First-principles data

When Al4Ca in I4/mmm (0.2 at.% excess Ca) is calculated with r²SCAN + dilute-defect thermodynamics (remark: this method missed its lab check on diffusion in compounds), the total effective activation energy (vacancy formation plus migration) for diffusion perpendicular to the c axis by Al vacancies at 300 °C is 0.46 eV, the apparent basal-plane diffusion activation energy at 300 °C, Ca antisite–vacancy complex mechanism, formation plus migration is 1.48 eV and the basal-plane apparent activation energy for diffusion by the Al interstitial mechanism at 300 °C, formation plus migration is 2.79 eV. We ran RPBE + dilute-defect thermodynamics on Al8Mo3 in C2/m (0.2 at% Al above stoichiometry, axes chosen so that β = 101°) (remark: the same calculation in r2SCAN missed its lab check on diffusion in compounds) and found that its effective diffusion activation energy, Al vacancy mechanism, c direction, 300 °C, including vacancy formation and migration is 3.44 eV and its effective diffusion activation energy, interstitial Al, c direction, 300 °C, including formation and migration contributions is 4.35 eV. We ran r²SCAN + dilute-defect thermodynamics on AuAl in P2_1/m (0.2 at% Au above stoichiometry, axes chosen so that β = 92°) (remark: this method missed its lab check on diffusion in compounds) and found that its effective activation energy at 300 °C of diffusion by the Al vacancy, formation plus migration (across (100)) is 1.13 eV and its effective activation energy at 300 °C of diffusion by the Au interstitial, formation plus migration (across (100)) is 2.26 eV. When Ni5Al3 in Cmmm (Al-rich by 0.2 at.%, lattice parameter a smaller than b) is calculated with RPBE + dilute-defect thermodynamics (remark: the same calculation in r2SCAN missed its lab check on diffusion in compounds), the sum of effective vacancy formation and migration energies for Al vacancy diffusion along b at 300 °C is 3.53 eV, the sum of effective vacancy formation and migration energies for Ni vacancy diffusion along b at 300 °C is 1.98 eV and the E_a^eff (Ni_i, b axis, 300 °C), formation + migration is 3.91 eV. When Cu3Al in Pmmn (Cu-rich by 0.2 at.%, lattice parameter a smaller than b) is calculated with PBEsol + dilute-defect thermodynamics (remark: the same calculation in r2SCAN missed its lab check on diffusion in compounds), the effective diffusion activation energy, Al vacancy mechanism, c direction, 300 °C, including vacancy formation and migration is 5.65 eV, the effective diffusion activation energy, Cu vacancy mechanism, c direction, 300 °C, including vacancy formation and migration is 2.09 eV and the effective diffusion activation energy, interstitial Cu, c direction, 300 °C, including formation and migration contributions is 3.33 eV. When CuAl in C2/m (0.2 at.% excess Al, cell with β = 125°) is calculated with PBEsol + dilute-defect thermodynamics (remark: the same calculation in r2SCAN missed its lab check on diffusion in compounds), the sum of effective vacancy formation and migration energies for Al vacancy diffusion along b at 300 °C is 2.00 eV, the sum of effective vacancy formation and migration energies for Cu vacancy diffusion along b at 300 °C is 1.43 eV, the E_a^eff (Al_i, b axis, 300 °C), formation + migration is 1.51 eV and the E_a^eff (Cu_i, b axis, 300 °C), formation + migration is 2.16 eV. We ran RPBE + dilute-defect thermodynamics on PdAl in P213 (0.2 at.% excess Al) (remark: the same calculation in r2SCAN missed its lab check on diffusion in compounds) and found that its Q_eff (E_f + E_m) for diffusion via Al vacancies at 300 °C is 3.22 eV, its Q_eff (E_f + E_m) for diffusion via Pd vacancies at 300 °C is 2.51 eV, its E_a = E_f + E_m for diffusion mediated by Al antisite-vacancy pairs at 300 °C, effective value is 2.55 eV, its E_a = E_f + E_m for diffusion mediated by Pd antisite-vacancy pairs at 300 °C, effective value is 5.98 eV, its effective diffusion activation energy at 300 °C, divacancy mechanism, including formation and migration terms is 3.58 eV and its effective activation energy for diffusion via the Al interstitial at 300 °C (formation + migration) is 2.80 eV. When Zr4Al3 in P6/mmm (Zr excess of 0.2 at.%) is calculated with PBEsol + dilute-defect thermodynamics (remark: the same calculation in r2SCAN missed its lab check on diffusion in compounds; a lower path may exist), the effective diffusion activation energy, Al vacancy mechanism, c direction, 300 °C, including vacancy formation and migration is 7.53 eV, the effective activation energy for diffusion along c via the Zr antisite-vacancy pair at 300 °C (formation + migration) is 6.06 eV, the effective E_a of diffusion by the divacancy mechanism at 300 °C, c direction, sum of formation and migration energies is 6.02 eV, the effective diffusion activation energy, interstitial Al, c direction, 300 °C, including formation and migration contributions is 5.88 eV and the effective diffusion activation energy, interstitial Zr, c direction, 300 °C, including formation and migration contributions is 4.83 eV. When Pd2Al3 in P-3m1 (Al excess of 0.2 at.%) is calculated with PBEsol + dilute-defect thermodynamics (remark: the same calculation in r2SCAN missed its lab check on diffusion in compounds), the total effective activation energy (vacancy formation plus migration) for diffusion perpendicular to the c axis by Al vacancies at 300 °C is 3.35 eV, the total effective activation energy (vacancy formation plus migration) for diffusion perpendicular to the c axis by Pd vacancies at 300 °C is 2.60 eV, the basal-plane apparent activation energy for diffusion by the Al interstitial mechanism at 300 °C, formation plus migration is 1.09 eV and the basal-plane apparent activation energy for diffusion by the Pd interstitial mechanism at 300 °C, formation plus migration is 2.94 eV. We ran RPBE + dilute-defect thermodynamics on Al3Ni in Pnma (Al excess of 0.2 at.%) (remark: the same calculation in r2SCAN missed its lab check on diffusion in compounds) and found that its effective activation energy for Al vacancy-mediated diffusion along the a axis at 300 °C (formation + migration) is 2.20 eV, its effective activation energy for Al interstitial-mediated diffusion along the a axis at 300 °C (formation + migration) is 2.17 eV and its effective activation energy for Ni interstitial-mediated diffusion along the a axis at 300 °C (formation + migration) is 3.30 eV. When Pt2Al3 in P-3m1 (0.2 at.% excess Al) is calculated with r²SCAN + dilute-defect thermodynamics (remark: this method missed its lab check on diffusion in compounds), the effective diffusion activation energy, Al vacancy mechanism, c direction, 300 °C, including vacancy formation and migration is 3.76 eV and the effective diffusion activation energy, interstitial Al, c direction, 300 °C, including formation and migration contributions is 1.43 eV. When OsAl in Pm-3m (Al excess of 0.2 at.%) is calculated with r²SCAN + dilute-defect thermodynamics (remark: this method missed its lab check on diffusion in compounds; uses lower magnetic states in which it wasn't relaxed), the Q_eff (E_f + E_m) for diffusion via Al vacancies at 300 °C is 5.83 eV, the Q_eff (E_f + E_m) for diffusion via Os vacancies at 300 °C is 3.85 eV, the E_a = E_f + E_m for diffusion mediated by Al antisite-vacancy pairs at 300 °C, effective value is 3.74 eV and the effective activation energy for diffusion via the Os interstitial at 300 °C (formation + migration) is 7.06 eV. When Al3Ti in I4/mmm (0.2 at% Ti above stoichiometry, D0_22 (tI8) polymorph) is calculated with r²SCAN + dilute-defect thermodynamics (remark: this method missed its lab check on diffusion in compounds), the total effective activation energy (vacancy formation plus migration) for diffusion perpendicular to the c axis by Al vacancies at 300 °C is 2.97 eV, the total effective activation energy (vacancy formation plus migration) for diffusion perpendicular to the c axis by Ti vacancies at 300 °C is 5.36 eV, the apparent basal-plane diffusion activation energy at 300 °C, Al antisite–vacancy complex mechanism, formation plus migration is 8.39 eV, the Q_2V,eff (⟂ c, 300 °C), E_f,2V + E_m,2V is 5.55 eV, the basal-plane apparent activation energy for diffusion by the Al interstitial mechanism at 300 °C, formation plus migration is 3.74 eV and the basal-plane apparent activation energy for diffusion by the Ti interstitial mechanism at 300 °C, formation plus migration is 4.49 eV. When HfAl in Cmcm (Hf excess of 0.2 at.%) is calculated with RPBE + dilute-defect thermodynamics (remark: the same calculation in r2SCAN missed its lab check on diffusion in compounds), the effective diffusion activation energy, Al vacancy mechanism, c direction, 300 °C, including vacancy formation and migration is 2.30 eV, the effective diffusion activation energy, Hf vacancy mechanism, c direction, 300 °C, including vacancy formation and migration is 4.92 eV, the effective activation energy for diffusion along c via the Hf antisite-vacancy pair at 300 °C (formation + migration) is 2.04 eV, the effective diffusion activation energy, interstitial Al, c direction, 300 °C, including formation and migration contributions is 4.99 eV and the effective diffusion activation energy, interstitial Hf, c direction, 300 °C, including formation and migration contributions is 4.50 eV. We ran RPBE + dilute-defect thermodynamics on RhAl in Pm-3m (0.2 at.% excess Al) (remark: the same calculation in r2SCAN missed its lab check on diffusion in compounds) and found that its Q_eff (E_f + E_m) for diffusion via Al vacancies at 300 °C is 3.46 eV, its Q_eff (E_f + E_m) for diffusion via Rh vacancies at 300 °C is 3.16 eV, its E_a = E_f + E_m for diffusion mediated by Al antisite-vacancy pairs at 300 °C, effective value is 4.31 eV, its E_a = E_f + E_m for diffusion mediated by Rh antisite-vacancy pairs at 300 °C, effective value is 7.33 eV, its effective diffusion activation energy at 300 °C, divacancy mechanism, including formation and migration terms is 3.51 eV and its effective activation energy for diffusion via the Rh interstitial at 300 °C (formation + migration) is 7.76 eV.